{"formula": "W at the metal/ceramic-type coincidence boundary joining Cu(111) to the Si-terminated (111) face of 3C-SiC", "case": "one solute atom per 0.72 nm², matched at 13:9 surface cells, rotated by 13.9°, SiC strained by -1.4% and -1.4%", "xc": "r2SCAN", "remark": "this method missed its lab check; an idealized interface, with no sites tried inside the SiC; the conductor would break within itself first", "effect of solute on work of separation, per solute atom, Rice-Wang (positive = cohesion-enhancing, negative = embrittling), Cu-side fracture surface carrying the solute [eV]": 0.97, "Δ(2γ_int), solute on the Cu fracture surface [J/m²]": 0.22}
{"formula": "4H-SiC", "case": "pair made of F incorporated on the C sublattice and vanadium incorporated on the Si sublattice, 4H polytype, charge -1, spin 3/2, on the hexagonal site of Si and the quasi-cubic site of C, about Cs symmetry, nucleus: Si with 4 C at 1.84 to 1.91 Å, 3.08 Å from the atom with the most spin, mean of 2 alike", "xc": "DD-PBE0 on HSE06 geometries", "remark": "the isotropic part lacks core polarization", "isotropic ²⁹Si hyperfine parameter A_iso [MHz]": -14.1, "anisotropic part b of the silicon-29 hyperfine interaction (where A∥ = a + 2b) [MHz]": -0.38}
{"formula": "rutile SnO2", "case": "P incorporated on the O sublattice, charge +3, P relaxed off the site, like an interstitial beside a vacancy, no free-carrier scattering, 1e20 defects/cm³", "xc": "r2SCAN + T-matrix and Boltzmann transport", "remark": "this method missed its lab check on dopants that give free carriers; the defect's scattering is probably a little low", "mean defect-induced phonon scattering rate at 1.5 THz [ns⁻¹]": 25, "mean defect-induced phonon scattering rate at 2 THz [ns⁻¹]": 170, "mean defect-induced phonon scattering rate at 3 THz [ns⁻¹]": 190, "mean defect-induced phonon scattering rate at 4 THz [ns⁻¹]": 170, "mean defect-induced phonon scattering rate at 6 THz [ns⁻¹]": 190, "mean defect-induced phonon scattering rate at 8 THz [ns⁻¹]": 170}
{"formula": "anion-site S-doped (4.17%) layered hexagonal ZnO, constrained flat", "case": "stress-free, Zn48O46S2 cell", "xc": "PBEsol", "remark": "not checked against measurements", "lattice constant a [Å]": 3.425, "cell length c [Å]": 4.564}
{"formula": "amorphous indium gallium zinc oxide with an atomic ratio of In:Ga:Zn = 3:2:1", "case": "Zn atom (bonded to 4 O at 1.94 to 2.12 Å), defect-free, quenched sample 3", "xc": "r2SCAN", "remark": "such values missed their lab check; a learned potential made the glass; the sign means little, as η is near 1", "nuclear quadrupole coupling constant C_Q of ⁶⁷Zn [MHz]": -24.2, "electric-field-gradient (EFG) asymmetry η": 0.95}
{"formula": "In3AlAs4", "sg": "P-43m", "case": "interstitial K, an ordered alloy", "xc": "r2SCAN+rVV10 with HSE06 band edges", "remark": "a lower state may be missing", "highest stable defect charge state [e]": 1, "lower limit of the stable charge states [e]": 0.00}
{"formula": "antipolar Pbca phase of Hf0.5Zr0.5O2 with Ba substituted on 6.25% of the cation sites and 3.12% of the O sites vacant for charge compensation", "case": "clamped to the polar phase's (001) plane at +2% biaxial strain, in its own lowest orientation, one quasi-random Hf15Zr15Ba2O62 cell", "xc": "PBEsol", "remark": "not checked against measurements", "shortest lattice parameter of the pseudocubic cell [Å]": 4.951, "median of the three pseudocubic lattice parameters [Å]": 5.134, "largest pseudocubic lattice parameter [Å]": 5.392}
{"formula": "monoclinic HfO2", "case": "pair made of Sc incorporated on the Hf sublattice and the O vacancy, in its lowest form at each charge", "xc": "DD-r2SCAN", "remark": "not checked against measurements", "relaxation volume in charge state +1 with the Fermi level at the valence band maximum [Å^3]": -1.1, "relaxation volume in charge state +1 with the Fermi level at the conduction band minimum [Å^3]": 0.2, "change in formation energy per unit tensile biaxial strain in the (001) plane for charge state +1 with the Fermi level at the valence band maximum [meV/%]": 28, "linear coefficient of E_f(ε) for uniaxial stress in the [100] direction, ε > 0 in tension, charge state +1, ε_F at the VBM [meV/%]": 20}